Meep, on r²SCAN with the gap of HSE06 predicts that rhombohedral Ca3GeN3 (R-3, no. 148) has an extinction ratio of the wire-grid polariser at a wavelength of 193 nm of 41.6 dB and a wire-grid transmittance T at λ = 193 nm of 28 %.

Meep, on r²SCAN+rVV10 with the gap of HSE06 predicts that orthorhombic PbBiO2Cl (Pnma, no. 62) (gap: HSE06, wavelength: 193, period: 100, width: 30, height: 150) has an extinction ratio of the wire-grid polariser at a wavelength of 193 nm of 31.6 dB and a wire-grid transmittance T at λ = 193 nm of 25 %.

Meep, on r²SCAN with the gap of HSE06 predicts that zinc-blende CuCl (F-43m, no. 216) has an extinction ratio of the wire-grid polariser at a wavelength of 193 nm of 17.3 dB and a wire-grid transmittance T at λ = 193 nm of 38 %.

Meep, on r²SCAN with the gap of HSE06 gives cubic InCl (Fm-3m, no. 225) an extinction ratio of the wire-grid polariser at a wavelength of 193 nm of 14.4 dB and a wire-grid transmittance T at λ = 193 nm of 26 %.

Meep, on r²SCAN with the gap of HSE06 gives Gd2Y2O4TeF2 (I4/mmm) (gap: HSE06, wavelength: 193, period: 100, width: 30, height: 150) an extinction ratio of the wire-grid polariser at a wavelength of 193 nm of 45.1 dB and a wire-grid transmittance T at λ = 193 nm of 28 %.

Meep, on r²SCAN+rVV10 with the gap of HSE06 predicts that monoclinic SbOCl (P2_1/c, no. 14) has an extinction ratio of the wire-grid polariser at a wavelength of 193 nm of 37.7 dB and a wire-grid transmittance T at λ = 193 nm of 26 %.

Meep, on r²SCAN+U with the gap of HSE06 gives Li2CrW2O8 (P-1) an extinction ratio of the wire-grid polariser at a wavelength of 193 nm of 30.4 dB and a wire-grid transmittance T at λ = 193 nm of 28 %.

Meep, on r²SCAN+rVV10 with the gap of HSE06 predicts that triclinic Rb8Ge4Sb4O3S13I4 (P1, no. 1) (gap: HSE06, wavelength: 193, period: 100, width: 26, height: 150) has an extinction ratio of the wire-grid polariser at a wavelength of 193 nm of 42.9 dB and a wire-grid transmittance T at λ = 193 nm of 38 %.